Nb2Pd in #129 / LDA / density of states within about 0.2 eV of the Fermi energy 0.855 states/eV per atom
Ba2IrO4 in #139, +1% isotropic strain within the (001) plane / MN15-L / density of states within about 0.2 eV of the Fermi energy 0.518 states/eV per atom
Sc2FeGaC in P4/mmm / vdW-DF2 / density of states within about 0.2 eV of the Fermi energy 0.705 states/eV per atom
CrPdP in #189, ↑↑↓ spin order / GGA-PBEsol / density of states within about 0.2 eV of the Fermi energy 0.749 states/eV per atom / spin polarisation of the electronic states near the Fermi level -10.43 % / maximum site-projected spin moment 2.616 μ_B / energy relative to the ferromagnetically initialized state 123.8 meV per Cr atom
Nb3B2 in #127 / LDA / density of states within about 0.2 eV of the Fermi energy 0.298 states/eV per atom
Sr2MgHg3 in #8, keeping the Sr2MgIn3 lattice / r²SCAN / density of states within about 0.2 eV of the Fermi energy 0.716 states/eV per atom
Y2ZnIn in #123 / MS2 / density of states within about 0.2 eV of the Fermi energy 0.696 states/eV per atom / mean Fermi velocity ⟨v_F⟩ 3.498 10⁵ m/s
1T-NbS2 in P-3m1, -1% uniaxial strain along [0001] / r2SCAN+D3(BJ) / density of states within about 0.2 eV of the Fermi energy 0.602 states/eV per atom / mean Fermi velocity ⟨v_F⟩ 4.526 10⁵ m/s
Fe2Ni3Pd4 in C2/m / HSE / density of states within about 0.2 eV of the Fermi energy 0.327 states/eV per atom / spin polarisation of the electronic states near the Fermi level -42.56 % / maximum site-projected spin moment 3.615 μ_B
Ti2Si in #140 / r²SCAN / density of states within about 0.2 eV of the Fermi energy 0.444 states/eV per atom / Voigt–Reuss–Hill shear modulus 109.9 GPa / modulus of elasticity (Hill average) 264.6 GPa / elastic stiffness c11 258.1 GPa / elastic stiffness c12 104.1 GPa / elastic stiffness c13 75.29 GPa
Ni7Zn in #225 / r²SCAN / density of states within about 0.2 eV of the Fermi energy 0.988 states/eV per atom / spin polarisation of the electronic states near the Fermi level -67.40 % / maximum site-projected spin moment 0.751 μ_B
PtRhNiAl3 in #99, under uniaxial strain of -1.2% in the [110] direction / LDA / density of states within about 0.2 eV of the Fermi energy 0.340 states/eV per atom
V3Ru2 in #123 / EV93 / density of states within about 0.2 eV of the Fermi energy 1.104 states/eV per atom
Nb3Si2 in P4/mbm, -1% biaxial strain in the (110) plane / LDA / density of states within about 0.2 eV of the Fermi energy 0.705 states/eV per atom
AlSH in #187 / GGA-PBEsol / density of states within about 0.2 eV of the Fermi energy 0.163 states/eV per atom / mean Fermi velocity ⟨v_F⟩ 7.683 10⁵ m/s
PdNO2F6 in Cmmm / SOGGA / density of states within about 0.2 eV of the Fermi energy 0.637 states/eV per atom / spin polarisation of the electronic states near the Fermi level -62.93 % / maximum site-projected spin moment 0.372 μ_B